{"formula": "PtIrZr2Si2(100) surface", "sg": "Pmn2_1, orthorhombic", "case": "7.8 Å thick film", "xc": "DFT (PBEsol)", "surface energy σ [J/m2]": 2.6}
{"formula": "BiAuSr(110) surface", "sg": "F-43m, cubic", "case": "5.0 Å thick film", "xc": "BEEF-vdW", "remark": "doubtful: it includes the strain energy of another functional's geometry", "surface energy σ [J/m2]": 0.5}
{"formula": "K2Li2SnTe4", "sg": "Fmm2", "case": "(110) surface, 17.3 Å film", "xc": "DFT (r2SCAN)", "remark": "doubtful: it includes the strain energy of another functional's geometry", "surface energy σ [J/m2]": 0.2}
{"formula": "Sc2S3(010) surface", "sg": "Fddd, orthorhombic", "case": "5.1 Å thick film", "xc": "hybrid DFT (HSE06)", "surface energy σ [J/m2]": 0.5}
{"formula": "WNiCa2O6(010) surface", "sg": "P2_1/c, monoclinic", "case": "11.0 Å thick film", "xc": "r²SCAN+rVV10", "surface energy σ [J/m2]": 1.7}
{"formula": "Po(111) surface", "sg": "Pm-3m, cubic", "case": "11.4 Å thick film", "xc": "r²SCAN+SOC", "remark": "doubtful: it includes the strain energy of another functional's geometry", "surface energy σ [J/m2]": 0.3}
{"formula": "ordered In0.2Ga0.8P(11-20) surface", "sg": "R3m, rhombohedral", "case": "7.8 Å thick film", "xc": "hybrid DFT (HSE06)", "surface energy σ [J/m2]": 0.8}
{"formula": "Tl2MnSiSe4", "sg": "I-42m", "case": "(100) surface, 7.9 Å film", "xc": "DFT (PBEsol)", "remark": "not the ground state", "surface energy σ [J/m2]": 0.2}
{"formula": "InBa4O(001) surface", "sg": "I4_1/a, tetragonal", "case": "18.0 Å thick film", "xc": "hybrid DFT (HSE06)", "remark": "doubtful: it includes the strain energy of another functional's geometry", "surface energy σ [J/m2]": 0.3}
{"formula": "CdSrBaAs2(110) surface", "sg": "Cmc2_1, orthorhombic", "case": "8.7 Å thick film", "xc": "DFT (LDA)", "remark": "doubtful: it includes the strain energy of another functional's geometry", "surface energy σ [J/m2]": 0.9}
{"formula": "AgAu5Pd6(001) surface", "sg": "P2/m, monoclinic", "case": "13.7 Å thick film", "xc": "DFT (PBEsol)", "surface energy σ [J/m2]": 1.3}
{"formula": "CaPt4Ge2", "sg": "P42/mnm", "case": "(001) surface, 5.9 Å film", "xc": "r²SCAN+SOC", "remark": "doubtful: it includes the strain energy of another functional's geometry", "surface energy σ [J/m2]": 1.4}
{"formula": "SnAu(100) surface", "sg": "Pnma, orthorhombic", "case": "8.7 Å thick film", "xc": "DFT (LDA)", "remark": "doubtful: it includes the strain energy of another functional's geometry", "surface energy σ [J/m2]": 0.8}
{"formula": "Ga3RuSr2(10-10) surface", "sg": "P6_3/mmc, hexagonal", "case": "9.9 Å thick film", "xc": "PET-OMAD-S (machine-learned potential)", "surface energy σ [J/m2]": 0.6}
{"formula": "AgPt2(0001) surface", "sg": "P-3m1, trigonal", "case": "14.0 Å thick film", "xc": "HISS", "remark": "doubtful: it includes the strain energy of another functional's geometry", "surface energy σ [J/m2]": 1.1}
{"formula": "MnNaCl3(0001) surface", "sg": "R-3, rhombohedral", "case": "12.3 Å thick film", "xc": "r²SCAN+rVV10", "surface energy σ [J/m2]": 0.2}
{"formula": "Sn2Ni3CuSb(010) surface", "sg": "Cm, monoclinic", "case": "9.9 Å thick film", "xc": "DFT (r2SCAN)", "surface energy σ [J/m2]": 1.3}
{"formula": "Cu4Ag5(010) surface", "sg": "Fmm2, orthorhombic", "case": "17.6 Å thick film", "xc": "r²SCAN+SOC", "remark": "doubtful: it includes the strain energy of another functional's geometry", "surface energy σ [J/m2]": 1.1}
{"formula": "Au3Sb2(010) surface", "sg": "Pbam, orthorhombic", "case": "16.8 Å thick film", "xc": "MACE-MPA-0 (machine-learned potential)", "surface energy σ [J/m2]": 0.3}
{"formula": "W3Nb5(110) surface", "sg": "P4/mmm, tetragonal", "case": "11.4 Å thick film", "xc": "DFT (r2SCAN)", "surface energy σ [J/m2]": 2.7}
{"formula": "CuSrP(11-20) surface", "sg": "P-6m2, hexagonal", "case": "14.1 Å thick film", "xc": "hybrid DFT (HSE06)", "remark": "doubtful: it includes the strain energy of another functional's geometry", "surface energy σ [J/m2]": 0.9}
{"formula": "BiSrBaAt(11-20) surface", "sg": "R3m, rhombohedral", "case": "10.0 Å thick film", "xc": "sX-LDA", "remark": "doubtful: it includes the strain energy of another functional's geometry", "surface energy σ [J/m2]": 0.5}
{"formula": "BiZr8(001) surface", "sg": "I4/mmm, tetragonal", "case": "6.3 Å thick film", "xc": "DFT (PBEsol)", "surface energy σ [J/m2]": 1.6}
{"formula": "Al2ScSi(100) surface", "sg": "I-4m2, tetragonal", "case": "9.7 Å thick film", "xc": "DFT (r2SCAN)", "surface energy σ [J/m2]": 1.3}
{"formula": "Cu2PdSc2(101) surface", "sg": "P4/mbm, tetragonal", "case": "12.3 Å thick film", "xc": "BEEF-vdW", "remark": "doubtful: it includes the strain energy of another functional's geometry", "surface energy σ [J/m2]": 1.3}
{"formula": "LaSF(11-20) surface", "sg": "P-6m2, hexagonal", "case": "16.4 Å thick film", "xc": "r²SCAN+rVV10", "remark": "doubtful: it includes the strain energy of another functional's geometry", "surface energy σ [J/m2]": 1.1}
{"formula": "In2Ni2Ca(110) surface", "sg": "C2/m, monoclinic", "case": "11.1 Å thick film", "xc": "rev-vdW-DF2", "remark": "doubtful: it includes the strain energy of another functional's geometry", "surface energy σ [J/m2]": 1.1}
{"formula": "NiIrSrSb2(100) surface", "sg": "P4/nmm, tetragonal", "case": "11.4 Å thick film", "xc": "SevenNet-l3i5 (machine-learned potential)", "surface energy σ [J/m2]": 0.5}
{"formula": "Pd2Y3(100) surface", "sg": "P4/mbm, tetragonal", "case": "11.5 Å thick film", "xc": "MEAM (force field)", "surface energy σ [J/m2]": 2.5}
{"formula": "NiTi", "sg": "P21/m", "case": "(001) surface, 18.6 Å film", "xc": "HSE12s", "remark": "doubtful: it includes the strain energy of another functional's geometry", "surface energy σ [J/m2]": 1.9}
{"formula": "Al5Co2Hf(100) surface", "sg": "I4/mmm, tetragonal", "case": "3.9 Å thick film", "xc": "DFT (r2SCAN)", "surface energy σ [J/m2]": 2.2}
{"formula": "MnP-type NiSi(001) surface", "sg": "Pnma, orthorhombic", "case": "8.3 Å thick film", "xc": "DFT (r2SCAN)", "surface energy σ [J/m2]": 2.0}